ZrTe2O8, nanosheet; PBEsol; electron affinity: 6.29 eV